Ag5InSn2 [I4/mmm] | DFT (r2SCAN) | permittivity at 633 nm (ε1): -17 | permittivity at 633 nm (ε2): 15
SmCoIn5 [P4/mmm] | DFT (r2SCAN) | permittivity at 633 nm (ε1): 8.0 | permittivity at 633 nm (ε2): 35
HfRhSi2 [Pnma] | DFT (r2SCAN) | permittivity at 633 nm (ε1): 20 | permittivity at 633 nm (ε2): 18
Pd4Cu3Au [Pmma] | DFT (r2SCAN) | permittivity at 633 nm (ε1): -7.9 | permittivity at 633 nm (ε2): 18
Nb2Pd6Pt [C2/m] | DFT (r2SCAN) | permittivity at 633 nm (ε1): 4.6 | permittivity at 633 nm (ε2): 28
KRhPaS3 [Cmcm] | DFT (r2SCAN) | permittivity at 633 nm (ε1): 4.1 | permittivity at 633 nm (ε2): 7.3
NiCu5Al2 [Pbam] | DFT (r2SCAN) | permittivity at 633 nm (ε1): -9.6 | permittivity at 633 nm (ε2): 10
FeGeP6 [C2/m] | DFT (r2SCAN) | permittivity at 633 nm (ε1): 21 | permittivity at 633 nm (ε2): 12
Pd2PtBi2 [R-3m] | DFT (r2SCAN) | permittivity at 633 nm (ε1): -13 | permittivity at 633 nm (ε2): 19
MgHfB4 [Immm] | DFT (r2SCAN) | permittivity at 633 nm (ε1): 3.6 | permittivity at 633 nm (ε2): 14
BaSnSe2F [P4/nmm] | r²SCAN+rVV10 | permittivity at 633 nm (ε1): 7.9 | permittivity at 633 nm (ε2): 5.9
TmV6Sn6 [P6/mmm] | DFT (r2SCAN) | permittivity at 633 nm (ε1): 2.7 | permittivity at 633 nm (ε2): 17
Ti3MoRh2 [P4/mmm] | DFT (r2SCAN) | permittivity at 633 nm (ε1): -2.5 | permittivity at 633 nm (ε2): 29
Mg2Rh5ZnP2 [P4/mbm] | DFT (r2SCAN) | permittivity at 633 nm (ε1): -3.0 | permittivity at 633 nm (ε2): 16
ScZr2Ni4Ge2Si2 [Immm] | DFT (r2SCAN) | permittivity at 633 nm (ε1): 6.7 | permittivity at 633 nm (ε2): 20
Rh4Pt3Zn [C2/m] | DFT (r2SCAN) | permittivity at 633 nm (ε1): -27 | permittivity at 633 nm (ε2): 26